DFT results

Compound & Symmetry & Case & Method & Electronic DOS in a window of about ±0.2 eV centered on the Fermi energy [states/eV per atom] \\
\hline
Ta2Ga3 & P4/m & (100) surface, 22.1 Å film & DFT (PBEsol) & 0.494 \\
PdMg3 & Pm-3m & - & DFT (PBEsol) & 0.323 \\